DFT results

compound & symmetry & case & experiment & theory & remark & result \\
\hline
gaseous WCl(NH2) & - & name: amidochlorotungsten & - & CCSD(T)//ωB97X-D3(BJ) & not checked against measurements & vertical detachment energy (VDE) of the anion 1.37 eV \\
gallium (Ga) & Cmcm & - & Ga (α, Cmce): electron–phonon coupling constant 0.4 (by McMillan's formula, from measured Tc with mu* = 0.13) & DFT (r2SCAN) & not checked against measurements; the lattice has imaginary phonons at 295 K in one or more functionals & λ$_{ep}$ 1.04; λ$_{tr}$ (∥ a) 1.00; λ$_{tr}$ (∥ b) 0.903; transport electron-phonon coupling strength λ$_{tr}$ for current along c 1.02; Allen-Dynes logarithmic average phonon frequency 8.42 meV \\
amorphous Si$_3$N$_4$ film surface with NH$_2$ and NH site densities of 4.3 and 4.3 nm⁻², respectively & - & reaction N-H* + Hf(NMe2)4 → N-Hf(NMe2)3* + HNMe2 (Hf(NMe2)4 = tetrakis(dimethylamido)hafnium) at a full inhibitor layer of acetic acid (bound by AcOH + NH2* → C2H3O2* + NH3; 4.3 per nm²), less one molecule per cell,, 1.16 nm² slab cell, gas phase at 10 Pa & - & transition-state theory on optB88-vdW//r2SCAN+rVV10 & not checked against measurements; its edge-sharing tetrahedra may be unusually reactive; one patch of a glass that a learned potential made; the slab has a lower form; with estimated vibrations & Arrhenius activation energy of the surface reaction starting from the adsorbed state at 250 °C 1.19 eV; log10 of the rate constant from the adsorbed state in s⁻¹ at 250 °C 1.6; log k$_b$ (base 10, backward reaction, s⁻¹) at 250 °C 5.6; lg of the reactive collision probability at the surface at 250 °C -8.2 \\
TiN (100), bare & - & reaction [C4H9O3P]H* + Ru(EtCp)2 → [C4H9O3P]Ru(EtCp)* + EtCpH (Ru(EtCp)2 = bis(ethylcyclopentadienyl)ruthenium) at a full inhibitor layer of butylphosphonic acid (bound by BuPO3H2 → PC4H10O3* + ½ H2; 5.6 per nm²), in-plane cell area 1.78 nm² & - & r2SCAN+rVV10 & not checked against measurements; from a constrained structure, not a true saddle; its electronic state is in doubt & activation barrier from the adsorbed state 9.31 eV \\
monoclinic zirconia & P2$_1$/c & V$_\text{Zr}$, charge -3, spin 1/2, about C1 symmetry, nucleus: Zr with 7 O at 1.96 to 2.32 Å, 4.68 Å from the atom with the most spin & - & DD-PBE0 on HSE06 geometries & this charge is never the stable one & ⁹¹Zr quadrupole coupling constant C$_Q$ -40.1 MHz; Voronoi spin population of the atom 0.001 electrons \\
one Zn-for-Si substitution 3.0 Å deep in NiSi$_2$(111) with Si termination & - & - & - & rev-vdW-DF2 & - & h_Zn above the clean-surface top atomic plane -3.03 angstrom; Zn displacement from the ideal lattice site 0.01 angstrom; r(Zn–nearest Ni) 2.44 angstrom; r(Zn–nearest Si) 2.69 angstrom; Zn Bader charge 0.33 e; largest atomic displacement in the host lattice 0.13 angstrom \\
AlN & P63mc & wurtzite structure, in shear on (11-22) along [11-2-3], other stresses relaxed & - & DFT (r2SCAN) & - & relative change in shear-plane spacing at 1.4% shear strain 0.0 %; relative change in shear-plane spacing at 3.5% shear strain 0.0 %; relative change in shear-plane spacing at 7% shear strain 0.2 %; relative change in shear-plane spacing at 10.5% shear strain 0.4 %; relative change in shear-plane spacing at 12.2% shear strain 0.5 %; relative change in shear-plane spacing at 14% shear strain 0.6 % \\
a-InGaO (In:Ga = 1:1) & - & O atom (bonded to 3 Ga; 2.07 Å from the defect) at an O vacancy (charge +2; the missing O was bonded to 1 In and 2 Ga; nearest metals Ga at 1.8 Å, In at 2.3 Å, Ga at 2.7 Å, Ga at 2.8 Å and In at 3.2 Å) & - & DFT (r2SCAN) & such values missed their lab check; a learned potential made the glass; includes a lasting rearrangement of the glass & ¹⁷O quadrupole coupling C_Q (eQV_zz/h) 5.13 MHz; η$_Q$ 0.69 \\
reaction Mo((CH3)3CN)(NH2)* → Mo((CH3)3CNH)(NH)* on Mo/N-terminated β-Mo2N(001) & - & - & - & harmonic transition-state theory on RPBE//rev-vdW-DF2 & the program warned about an electronic state; a much lower path may exist & log10 k$_{fwd}$ (s⁻¹) at 200 °C -13.2; log10 k$_{fwd}$ (s⁻¹) at 300 °C -8.6; log10 k$_{fwd}$ (s⁻¹) at 400 °C -5.3 \\
gaseous SrH2 & - & name: strontium dihydride & - & ωB97M-V//ωB97X-D3(BJ) & not checked against measurements & vertical ionisation energy (VIE) 7.79 eV; adiabatic IE with rearrangement upon ionization 5.52 eV; vertical electron affinity (VEA) 0.44 eV; adiabatic electron affinity (EA_a) 0.54 eV; vertical detachment energy (VDE) of the anion 0.62 eV \\
clean α-Al$_2$O$_3$(0001) & - & surface Al atom (bonded to 3 O, and to N of the adsorbate; 0.5 Å above the adsorbate-free surface's top heavy atom) beside intact adsorbed SiH2(NHtBu)2, at a coverage of 0.73/nm² & - & PBEsol ΔSCF on r2SCAN+rVV10 geometries & its lab check passed, but had no case like this; partly dissociated, with a bond stretched by over 18%; its calibration, in a metal, may not carry over; a bond of the surface opens & Al 2p3/2 binding energy (referenced to the vacuum level of the adsorbate-free surface, calibrated to one measured line) 78.29 eV \\
amorphous phase of In-Ga-Zn-O with 5:1:3 cation stoichiometry & - & O atom (bonded to 1 In, 1 Ga and 2 Zn; 3.30 Å from the defect) at interstitial H (charge +1; as a hydroxyl; nearest metals In at 2.6 Å, Zn at 2.6 Å, In at 2.6 Å, In at 2.6 Å and In at 2.7 Å) & - & HSE06 on r2SCAN geometries & such values missed their lab check; a learned potential made the glass; the sign means little, as η is near 1 & ¹⁷O quadrupole coupling C_Q (eQV_zz/h) 2.15 MHz \\